First-principles data

Within TASK, Ti substituting for V (site 1 of 2) in BaV2O6 (C222) (1 in 6) is found to have a net magnetic moment of the simulation cell (spin only) of 1 μ_B and a largest single-site spin moment (m_max) of 0.488 μ_B. Within HSEsol+SOC, barium hafnium sulfide (Cmcm, #63) is found to have a calculated widest gap in the density of states around EF of 1.192 eV and a calculated E_LUMO − E_HOMO of 1.192 eV. PtCo6Nb5 (Immm, #71) was studied in hybrid DFT (HSE06) (remark: doubtful: it includes the strain energy of another functional's geometry), where its heat of formation equals 0.22 eV per atom. A neutral N-site vacancy (next to 2 Ge and 1 Si) in SnGe4SiN8 (I-4, #82) (28-atom cell) was studied in DFT (r2SCAN), where its calculated widest gap in the density of states around EF equals 0.912 eV and its calculated E_LUMO − E_HOMO equals 0.296 eV. The (100) surface of NbVB (I4/mmm) (8.2 Å film) was studied in hybrid DFT (HSE06), where its calculated band gap Eg equals 0.00 eV. Within HSE03, HgCdTe2 (11-20) (P3m1, #156) (6.9 Å film) is found to have an electron affinity (EA) of 3.73 eV. Nb substituting for As in TaAs (I41md) (1 in 18) was studied in DFT (r2SCAN), where its calculated E_LUMO − E_HOMO equals 0.000 eV. Within hybrid DFT (HSE06), Cr8Mo (101) (I4/mmm, #139) (5.4 Å film) is found to have a density of states within about 0.2 eV of the Fermi energy of 0.783 states/eV per atom.